Simulation summary

According to r2SCAN, TiMoC2 [R-3m] has an enthalpy of formation of -0.52 eV atom⁻¹.